## Sb₄S₂TeSeCl₄ (Cm, #8)
PET-OMat-S+D3(BJ) (machine-learned potential) results
remark: doubtful: it relaxed to a cell whose proportions differ from the given one's by over 8%
shear modulus (Hill average): 10.49 GPa
Young's modulus (Hill average): 27.20 GPa
Poisson's ratio (Hill average): 0.296

## WTiSi₂C₄ (P3m1, #156), P3m1 ordering, 30% unlike pairs
PET-OMAD-S (machine-learned potential) results
shear modulus (Hill average): 75.92 GPa
Young's modulus (Hill average): 202.5 GPa
elastic constant C11: 338.1 GPa
elastic constant C12: 129.7 GPa
elastic constant C13: 123.4 GPa
elastic constant C33: 398.3 GPa

## SrLa₂HfO₆ (R-3, #148)
SevenNet-l3i5 (machine-learned potential) results
shear modulus (Hill average): 51.79 GPa
Young's modulus (Hill average): 131.4 GPa
elastic constant C11: 193.8 GPa
elastic constant C12: 84.11 GPa
elastic constant C13: 41.71 GPa
elastic constant C33: 147.7 GPa

## Sn₂Sb₂O₇ (C2/m, #12)
SevenNet-0 (machine-learned potential) results
shear modulus (Hill average): 46.33 GPa
Young's modulus (Hill average): 118.4 GPa
Poisson's ratio (Hill average): 0.278
longitudinal speed of sound in a polycrystal: 4.804 km/s
transverse speed of sound in a polycrystal: 2.664 km/s
elastic Debye temperature: 369.1 K

## Ni₃Sb (I4/mmm, #139)
PET-OMat-S (machine-learned potential) results
shear modulus (Hill average): 44.23 GPa
Young's modulus (Hill average): 121.8 GPa
elastic constant C11: 215.5 GPa
elastic constant C12: 125.3 GPa
elastic constant C13: 152.2 GPa
elastic constant C33: 192.4 GPa

## NiCo4Pd (P3m1)
PET-OMat-S (machine-learned potential) results
shear modulus (Hill average): 82.87 GPa
Young's modulus (Hill average): 215.6 GPa
elastic constant C11: 309.9 GPa
elastic constant C12: 132.3 GPa
elastic constant C13: 101.6 GPa
elastic constant C33: 329.4 GPa

## Na₂AlF₅ (Immm, #71), in the Ag₂AlF₅ lattice
GGA-PBEsol results
shear modulus (Hill average): 25.73 GPa
Young's modulus (Hill average): 63.85 GPa
Poisson's ratio (Hill average): 0.241
longitudinal speed of sound in a polycrystal: 5.253 km/s
transverse speed of sound in a polycrystal: 3.071 km/s

## Mn2Fe2Ni3 (R3m)
PET-OMat-S (machine-learned potential) results
shear modulus (Hill average): 93.96 GPa
Young's modulus (Hill average): 227.6 GPa
elastic constant C11: 285.6 GPa
elastic constant C12: 77.64 GPa
elastic constant C13: 29.88 GPa
elastic constant C33: 336.9 GPa

## Al2ZrO5 (Cmcm)
MACE-MPA-0 (machine-learned potential) results
shear modulus (Hill average): 72.40 GPa
Young's modulus (Hill average): 187.6 GPa
Poisson's ratio (Hill average): 0.296
longitudinal speed of sound in a polycrystal: 7.857 km/s
transverse speed of sound in a polycrystal: 4.231 km/s
elastic Debye temperature: 622.0 K

## BaTa4O6 (P4/mmm)
MACE-MPA-0 (machine-learned potential) results
shear modulus (Hill average): 81.39 GPa
Young's modulus (Hill average): 213.9 GPa
elastic constant C11: 353.0 GPa
elastic constant C12: 133.4 GPa
elastic constant C13: 143.5 GPa
elastic constant C33: 220.2 GPa

## Hf2GaAl3 (R-3m)
BEEF-vdW results
shear modulus (Hill average): 92.29 GPa
Young's modulus (Hill average): 220.8 GPa
elastic constant C11: 243.1 GPa
elastic constant C12: 59.03 GPa
elastic constant C13: 61.88 GPa
elastic constant C33: 239.6 GPa

## GeTe2 (Pa-3), on the lattice of PbTe2
PET-OMat-S (machine-learned potential) results
shear modulus (Hill average): 10.25 GPa
Young's modulus (Hill average): 24.08 GPa
elastic constant C11: 26.92 GPa
elastic constant C12: 5.07 GPa
elastic constant C44: 9.81 GPa
Poisson's ratio (Hill average): 0.175

## LiHfRhSn (F-43m, #216)
GGA-PBEsol results
shear modulus (Hill average): 75.07 GPa
Young's modulus (Hill average): 191.6 GPa
elastic constant C11: 207.0 GPa
elastic constant C12: 110.3 GPa
elastic constant C44: 100.9 GPa

## Y₂Zr₂Se₃S₃ (Pm, #6)
GGA-PBEsol results
shear modulus (Hill average): 30.05 GPa
Young's modulus (Hill average): 71.08 GPa
Poisson's ratio (Hill average): 0.182
longitudinal speed of sound in a polycrystal: 4.059 km/s
transverse speed of sound in a polycrystal: 2.530 km/s
elastic Debye temperature: 285.7 K

## Hg₂SSe (I4₁/amd, #141)
MACE-MPA-0 (machine-learned potential) results
shear modulus (Hill average): 19.18 GPa
Young's modulus (Hill average): 52.02 GPa
elastic constant C11: 84.81 GPa
elastic constant C12: 47.88 GPa
elastic constant C13: 48.98 GPa
elastic constant C33: 82.41 GPa

## Pt₃ZrO (Pm-3m, #221), in the Ti₃ZrO lattice
GGA-PBEsol results
shear modulus (Hill average): 36.84 GPa
Young's modulus (Hill average): 105.3 GPa
elastic constant C11: 432.9 GPa
elastic constant C12: 157.1 GPa
elastic constant C44: 8.40 GPa
Poisson's ratio (Hill average): 0.429

## chalcopyrite MgGeAs₂, pressurized to 0.5 GPa
GGA-PBEsol results
shear modulus (Hill average): 24.65 GPa
Young's modulus (Hill average): 64.95 GPa
elastic constant C11: 88.06 GPa
elastic constant C12: 46.05 GPa
elastic constant C13: 49.98 GPa

## LiCd₂GaSe₃S (P1, #1)
PET-OMat-S+D3(BJ) (machine-learned potential) results
shear modulus (Hill average): 15.55 GPa
Young's modulus (Hill average): 41.76 GPa
highest zone-centre vibration of the computed cell: 433.9 cm⁻¹
energy relative to the Cm order with 67% unlike pairs: 19.01 meV/atom
Poisson's ratio (Hill average): 0.343
longitudinal speed of sound in a polycrystal: 3.686 km/s

## Zr₂PdSi₂ (Immm, #71)
PET-OMat-S (machine-learned potential) results
shear modulus (Hill average): 86.10 GPa
Young's modulus (Hill average): 214.5 GPa
Poisson's ratio (Hill average): 0.246
longitudinal speed of sound in a polycrystal: 6.184 km/s
transverse speed of sound in a polycrystal: 3.591 km/s
elastic Debye temperature: 459.9 K

## Pt₅Cu₇ (Cmmm, #65)
SevenNet-l3i5 (machine-learned potential) results
shear modulus (Hill average): 45.59 GPa
Young's modulus (Hill average): 127.0 GPa
Poisson's ratio (Hill average): 0.393
longitudinal speed of sound in a polycrystal: 4.234 km/s
transverse speed of sound in a polycrystal: 1.778 km/s
elastic Debye temperature: 250.6 K

## FeMnAl2 (P4/mmm)
SevenNet-0 (machine-learned potential) results
shear modulus (Hill average): 67.78 GPa
Young's modulus (Hill average): 176.6 GPa
elastic constant C11: 198.8 GPa
elastic constant C12: 119.3 GPa
elastic constant C13: 131.9 GPa
elastic constant C33: 176.2 GPa

## Ag₂GeS₂Te (Imm2, #44)
PET-MAD-S 1.6 (machine-learned potential) results
shear modulus (Hill average): 10.72 GPa
Young's modulus (Hill average): 29.99 GPa
Poisson's ratio (Hill average): 0.399
longitudinal speed of sound in a polycrystal: 3.482 km/s
transverse speed of sound in a polycrystal: 1.430 km/s
elastic Debye temperature: 164.1 K

## Mg2LuTaO6 (R3)
MACE-MPA-0 (machine-learned potential) results
shear modulus (Hill average): 82.86 GPa
Young's modulus (Hill average): 210.2 GPa
elastic constant C11: 271.7 GPa
elastic constant C12: 105.8 GPa
elastic constant C13: 91.47 GPa
elastic constant C33: 243.6 GPa

## WMo₄Si₃ (I4/mcm, #140)
PET-MAD-S 1.6 (machine-learned potential) results
shear modulus (Hill average): 122.8 GPa
Young's modulus (Hill average): 312.2 GPa
elastic constant C11: 440.0 GPa
elastic constant C12: 149.0 GPa
elastic constant C13: 118.3 GPa
elastic constant C33: 396.7 GPa

## SrPbCr₂O₈ (I-4m2, #119)
PET-OMAD-S (machine-learned potential) results
shear modulus (Hill average): 18.62 GPa
Young's modulus (Hill average): 50.72 GPa
elastic constant C11: 104.7 GPa
elastic constant C12: 19.11 GPa
elastic constant C13: 39.61 GPa
elastic constant C33: 166.8 GPa

## Ag₂CdSiSe₂Te₂ (Pm, #6)
PET-OMat-S (machine-learned potential) results
shear modulus (Hill average): 14.04 GPa
Young's modulus (Hill average): 37.77 GPa
highest zone-centre vibration of the computed cell: 375.8 cm⁻¹
energy relative to the Fmm2 order: -0.416 meV/atom
Poisson's ratio (Hill average): 0.345
longitudinal speed of sound in a polycrystal: 3.303 km/s

## LaYBiO₂ (P4/mmm, #123)
MACE-MPA-0 (machine-learned potential) results
shear modulus (Hill average): 18.30 GPa
Young's modulus (Hill average): 50.37 GPa
elastic constant C11: 110.7 GPa
elastic constant C12: 70.46 GPa
elastic constant C13: 39.69 GPa
elastic constant C33: 98.57 GPa

## Nb₆MnMg (Pm-3, #200)
GGA-PBEsol results
shear modulus (Hill average): 59.78 GPa
Young's modulus (Hill average): 160.9 GPa
elastic constant C11: 321.6 GPa
elastic constant C12: 100.3 GPa
elastic constant C44: 38.57 GPa
Poisson's ratio (Hill average): 0.346

## SbGaF₆ (R-3, #148)
GGA-PBEsol results
shear modulus (Hill average): 20.50 GPa
Young's modulus (Hill average): 43.15 GPa
elastic constant C11: 37.98 GPa
elastic constant C12: -12.17 GPa
elastic constant C13: 16.37 GPa
elastic constant C33: 58.67 GPa

## CaGa₂Te₄ (Cccm, #66)
PET-OMat-S (machine-learned potential) results
shear modulus (Hill average): 12.87 GPa
Young's modulus (Hill average): 32.63 GPa
Poisson's ratio (Hill average): 0.267
longitudinal speed of sound in a polycrystal: 2.826 km/s
transverse speed of sound in a polycrystal: 1.593 km/s
elastic Debye temperature: 165.8 K

## UAsS (P4/nmm, #129)
PET-OMat-S (machine-learned potential) results
shear modulus (Hill average): 54.81 GPa
Young's modulus (Hill average): 136.9 GPa
elastic constant C11: 152.8 GPa
elastic constant C12: 107.4 GPa
elastic constant C13: 35.73 GPa
elastic constant C33: 162.1 GPa

## Nb₂Ir₃Co₃ (P-6m2, #187)
PET-OMat-S (machine-learned potential) results
shear modulus (Hill average): 126.8 GPa
Young's modulus (Hill average): 325.5 GPa
elastic constant C11: 443.6 GPa
elastic constant C12: 177.0 GPa
elastic constant C13: 138.5 GPa
elastic constant C33: 463.5 GPa